Computed values

## CuI(s) (F-43m), etch reaction CuI(s) + CO(g) → CuI(CO)(g)
ωB97M-V//r2SCAN+rVV10 results
remark: only r2SCAN+rVV10 has a lab check's verdict
overall reaction energy per atom removed: 1.03 eV

## Ir (iridium) (Fm3̄m, no. 225), migration of the P interstitial, under 1 bar of P2, as if the solution stayed dilute and no compound formed
PBEsol + harmonic transition-state theory on rescaled r2SCAN geometries and vibrations results
remark: not checked against measurements; the small cell strains the interstitial, raising its energy; the small cell strains the saddle, raising its energy
log10 of the permeability in atoms/(m s) (100 °C): -46.0
log10 of the permeability in atoms/(m s) (400 °C): -17.7
log10 of the permeability in atoms/(m s) (800 °C): -4.5

## 4H-SiC (P63mc), interstitial Fe, 4H polytype, charge 0, spin 1, about C3v symmetry, nucleus: Si with 4 C at 1.84 to 1.88 Å, 3.67 Å from the atom with the most spin
DD-PBE0 on HSE06 geometries results
remark: the isotropic part lacks core polarization
isotropic ²⁹Si hyperfine coupling a: 8.02 MHz
axial ²⁹Si hyperfine coupling b (A∥ = a + 2b): -0.08 MHz

## Ru(0001) precovered with one monolayer of H in threefold fcc hollows, reaction HfCl4 → HfCl3* + Cl*, 1.01 nm² cell, gas at 10 Pa
transition-state theory on rev-vdW-DF2//r2SCAN+rVV10 results
remark: this method missed its lab check on sticking probabilities; another reaction may be faster; the product can fall back, so it assumes a further step that takes 1 s
log10 of the net rate per site in s⁻¹, ignoring competing reactions (150 °C): -14.0
log10 of the net rate per site in s⁻¹, ignoring competing reactions (250 °C): -13.8
log10 of the net rate per site in s⁻¹, ignoring competing reactions (350 °C): -13.6
log10 of the net rate per site in s⁻¹, ignoring competing reactions (450 °C): -13.5

## a 4-atom Bi cluster on Mo(110), unreacted with the surface
GGA-PBEsol results
remark: the same calculation in r2SCAN+rVV10 missed its lab check; a much lower form may have been missed
energy of the heaped or upright form less the flat-lying form: 5.35 eV

## CuAu-ordered Ga₀.₅Al₀.₅As (P4̄m2, no. 115), Ru interstitial defect, an ordered alloy, with the pure elements as reservoirs
rev-vdW-DF2 with HSE06 band edges results
remark: a lower state may be missing; not checked against measurements
formation energy with Fermi level in mid gap: 2.79 eV
most stable charge with Fermi level in mid gap: 1 e

## Al–Cl bond scission in Al(Me-amd)Cl₂* yielding Al(Me-amd)Cl* + Cl* on the Al/Co termination of CoAl(110), Me-amd: N,N'-dimethylacetamidinate
rev-vdW-DF2 results
remark: close to its periodic image, so may depend on the cell's size
Al-Cl distance in the transition state (breaking bond): 2.90 Å
magnitude of the transition state's imaginary frequency (rigid slab): 90 cm-1
net Bader charge on the adsorbate in the transition state: -0.33 e
zero-point correction to the forward barrier: 0.00 eV

## O vacancy near the interface of monoclinic-phase HfO₂(001) on an amorphous SiO₂ layer, 2.6 Å into the monoclinic HfO2 from interface 2, at a site bonded to 4 Hf, Fermi level at the VBM of monoclinic HfO2, against O2 molecules
HISS results
remark: one site in one model; not checked against measurements
formation energy (charge +2): -2.26 eV
formation energy (charge +1): 2.16 eV
formation energy (charge 0): 6.83 eV

## α-tin(II) oxide (P4/nmm, no. 129), Ga replacing Sn
r2SCAN+rVV10 with HSE06 band edges results
remark: this method missed its lab check
highest stable charge: 0.00 e
lowest stable charge: -1 e

## aqueous Ga-As scission with H₃PO₄ as the etching species (Ga(OH)₂(H₂O)-AsH₂ cluster for GaAs), 1 further explicit water, etchant at 1 mol/L, a path on which the metal first binds the new group
ωB97M-V/C-PCM//B3LYP-D4 results
remark: this method missed its lab check; a structure keeps a stray imaginary mode; includes the metal's uptake of water; the metal may hold too few waters
Gibbs energy of the reactant complex relative to the separated reactants (25 °C): -21.1 kJ/mol

## ScRu2 (P63/mmc)
RPBE + Boltzmann transport results
remark: the same calculation in r2SCAN missed its lab check; the mean free path is too short for Boltzmann transport to be reliable
phonon-limited resistivity at 295 K (along a): 82.2 μΩ cm
phonon-limited resistivity at 295 K (along c): 46.4 μΩ cm
phonon-limited resistivity at 295 K (averaged over directions): 65.4 μΩ cm

## ordered Hf₀.₅Zr₀.₅O₂ (Pc, no. 7), N replacing O, polar orthorhombic phase, Hf and Zr in alternate (001) planes, charge +2, spin 1/2, on the O site with 2 Hf and 1 Zr at a mean 2.11 Å, about C1 symmetry, nucleus: N with 1 O at 1.38 Å, 1 Hf at 2.10 Å and 1 Zr at 2.22 Å, part of the defect and with the most spin
DD-PBE0 on HSE06 geometries results
isotropic ¹⁴N hyperfine coupling a: 26.9 MHz
axial ¹⁴N hyperfine coupling b (A∥ = a + 2b): 38.8 MHz
quadrupole coupling eQVzz/h of ¹⁴N: -7.01 MHz
net spin on the atom (in its Voronoi cell): 0.750 electrons

## tetragonal (P42/nmc) Hf₀.₅Zr₀.₅O₂ co-doped with 6.25 at.% In and 6.25 at.% Ta (cation basis), stress-free, one quasi-random Hf14Zr14In2Ta2O64 cell
r2SCAN+rVV10 results
remark: this method missed its lab check
energy relative to the polar Pca21 phase: 52.9 meV per formula unit

## hydroxylated monoclinic ZrO2(-111), with 4.5 bridging OH per nm², reaction Zr(NMe2)4 → Zr(NMe2)3* + NMe2* (Zr(NMe2)4 = tetrakis(dimethylamido)zirconium) at a full inhibitor layer of acetic acid (bound by AcOH + OH* → C2H3O2* + H2O; 4.5 per nm²), less one molecule per cell,, 1.33 nm² cell
ωB97M-V//r2SCAN+rVV10 results
remark: not checked against measurements; in the adsorbed product the ligand only bridges to the surface
reaction energy (from the separated reactants to the adsorbed products): -0.63 eV

## Al₃Ti (titanium trialuminide) (I4/mmm, no. 139), free-standing 0.65 nm diameter [100] nanowire, D022 structure, 8 atoms per repeat, as Al6Ti2
r²SCAN results
remark: not checked against measurements; magnetic here, unlike the bulk, perhaps spuriously
excess energy over the bulk crystal (0 K): 1.239 eV/atom
excess energy per nominal surface area (0 K): 2.05 J/m²

## gas-phase ion-pair formation e⁻ + SnF4(NMe3) → SnF4⁻ + NMe3⁺ + e⁻
B2GP-PLYP-D3(BJ)//ωB97X-D3(BJ) results
remark: not checked against measurements
thermochemical threshold energy at 0 K: 6.78 eV